At the DFT (r2SCAN) level, Cu5Ge (C2/m) (remark: metallic, and in good metals electrons carry most of the heat) shows a bulk over shear modulus of 3.37, a longitudinal sound speed of 4.85 km/s, a transverse sound speed of 2.24 km/s, a mean sound speed of 2.52 km/s, a Debye temperature of 327 K and a minimum lattice thermal conductivity of 0.99 W/(m K). According to DFT (r2SCAN), LaY2Ga4 (Immm) has a volume of 23.9 Å³ per atom. According to DFT (r2SCAN), Mg2Ir3P (R-3m) has a states at the Fermi level per eV per atom of its element (Ir 5d) of 0.52 and a states at the Fermi level per eV per atom of its element (P 3p) of 0.18. According to r2SCAN+rVV10, C10H10LiNO3 (C2) has an electrons per atom (filled shells, H 1s) of 0.7 and a band centre from the valence band top (filled shells, H 1s) of -6.00 eV. According to r2SCAN+rVV10, Tl2YGaI6 (R3) has a formation energy of -0.96 eV per atom. According to DFT (r2SCAN), VRh3Ge2 (Imma) has a mean Bader basin volume (V) of 10.2 Å³, a mean Bader basin volume (Rh) of 16.0 Å³ and a mean Bader basin volume (Ge) of 12.7 Å³. According to DFT (r2SCAN), Mg5MoRh6 (Immm) has an elastic constant (C11) of 252 GPa, an elastic constant (C12) of 101 GPa, an elastic constant (C13) of 81.3 GPa, an elastic constant (C22) of 216 GPa, an elastic constant (C23) of 103 GPa and an elastic constant (C33) of 252 GPa. At the DFT (r2SCAN) level, MgTiB4 (Immm) shows a nearest neighbours (B–B) of 1.76 Å, a nearest neighbours (Mg–B) of 2.41 Å and a nearest neighbours (Ti–B) of 2.41 Å. According to r2SCAN+rVV10, La8GeSb5 (I-4) has an elastic constant (C11) of 112 GPa, an elastic constant (C12) of 36.7 GPa, an elastic constant (C13) of 31.2 GPa, an elastic constant (C33) of 105 GPa, an elastic constant (C44) of 23.5 GPa and an elastic constant (C66) of 25.6 GPa. At the DFT (r2SCAN) level, SrCa3Ga2 (Pmc21) shows a states at the Fermi level per eV per atom of its element (Sr 4d) of 0.57, a states at the Fermi level per eV per atom of its element (Ca 3d) of 0.44, a states at the Fermi level per eV per atom of its element (Ga 4s) of 0.007 and a states at the Fermi level per eV per atom of its element (Ga 4p) of 1.24. At the DFT (r2SCAN) level, HfZr2P (Cmcm) shows a quadrupole coupling size (Zr) of 6.67 MHz, a highest NQR line (Zr) of 1.99 MHz, a field gradient Vzz (P) of 2.24 ×10²¹ V/m² and a field gradient's asymmetry (P) of 0.61. At the r2SCAN+rVV10 level, C11H17NO6 (P21) shows an electrons per atom (filled shells, C 2p) of 2.6, a band centre from the valence band top (filled shells, C 2p) of -4.71 eV, an electrons per atom (filled shells, H 1s) of 0.7, a band centre from the valence band top (filled shells, H 1s) of -4.60 eV, an electrons per atom (filled shells, O 2p) of 4.4 and a band centre from the valence band top (filled shells, O 2p) of -3.36 eV. According to r2SCAN+U, BaCoPuO6 (P-31c) has a site moments (Pu) of 1.20 μB and a site moments (O) of -0.07 μB. According to DFT (r2SCAN), TiRh2Sn2 (Pmmn) has a states at Fermi level with spin-orbit coupling of 0.40 per eV per atom. At the DFT (r2SCAN) level, YAu2Zn4 (Cmmm) shows a colour CIELAB (L*) of 84, a colour CIELAB (a*) of -3, a colour CIELAB (b*) of 2 and a colour CIELAB (C*) of 3. According to DFT (r2SCAN), ZrCo6Ge6 (P6/mmm) has a plasma frequency of 3.48 eV, a rms Fermi velocity of 3.31 ×10⁵ m/s, a resistivity times mean free path of 15.4 ×10⁻¹⁶ Ω m², a lowest plasma frequency of 2.24 eV, a highest plasma frequency of 5.13 eV and a resistivity times mean free path along best axis of 7.61 ×10⁻¹⁶ Ω m². According to DFT (r2SCAN), MnPt2Zn (P4/mmm) has a field gradient Vzz (Mn) of -2.49 ×10²¹ V/m², a field gradient's asymmetry (Mn) of 0.00, a quadrupole coupling size (Mn) of 19.9 MHz, a highest NQR line (Mn) of 5.96 MHz, a field gradient Vzz (Zn) of -1.14 ×10²¹ V/m² and a field gradient's asymmetry (Zn) of 0.00. According to r2SCAN+U, KCuAlF6 (Pnma) has a magnetic moment of 0.00 μB per atom. At the r2SCAN+rVV10 level, C10H24CdCl2N4S2 (P-1) shows a shear modulus of 5.6 GPa, a Young's modulus of 15.0 GPa, a Poisson ratio of 0.34, a density of 1.69 g/cm³, a hydrostatic bulk modulus of 14.8 GPa and a universal anisotropy index of 1.2. At the DFT (r2SCAN) level, SrCu2P2 (P4/nmm) shows a resistivity times mean free path along worst axis of 50.9 ×10⁻¹⁶ Ω m². According to hybrid DFT (HSE06), IrPSe (P21/c) has a calculated least direct gap of 2.21 eV, a calculated band gap with spin-orbit coupling of 1.80 eV and a calculated least direct gap with spin-orbit coupling of 2.19 eV. At the DFT (r2SCAN) level, Mn2Au6Ga (P42/mnm) shows a states at the Fermi level per eV per atom of its element (Mn 3d) of 0.33, a states at the Fermi level per eV per atom of its element (Au 5d) of 0.078, a states at the Fermi level per eV per atom of its element (Ga 4s) of 0.088 and a states at the Fermi level per eV per atom of its element (Ga 4p) of 0.50. According to DFT (r2SCAN), Sr5O(PO4)3 (P63/m) has an electron density of states mass of 11 m_e, an effective density of conduction states at 300 K of 9.3e+20 per cm³, a distance to the next conduction band of its spin of 4.31 eV, a hole mass of 14 m_e, a hole density of states mass of 14 m_e and an effective density of valence states at 300 K of 1.3e+21 per cm³. At the DFT (r2SCAN) level, LaPd3O4 (Pm-3n) shows a mean Bader charge (La) of 2.11 e, a mean Bader charge (Pd) of 0.69 e and a mean Bader charge (O) of -1.05 e.